At the optB88-vdW//rev-vdW-DF2 level, the reaction Mo(CH2CHCH2)Cp(CO)2* → Mo(CH2CHCH)Cp(CO)2* + H* on Mo(110) precovered with 4.6 H per nm² (A = 1.75 nm²) (remark: the same calculation in rev-vdW-DF2 missed its lab check on clean surfaces' barriers) shows an E_a,app (from the gas-phase reactant) of -4.16 eV and a ΔE_a,app (covered − clean), with gas-phase reference states of -0.06 eV.

At the RPBE//rev-vdW-DF2 level, Cl atom transfer from adsorbed Si₂Cl₆ to the Si-terminated NbSi₂(101̄2) surface, leaving SiCl₂SiCl₃* shows an E_a,app (from the gas-phase reactant) of 1.14 eV.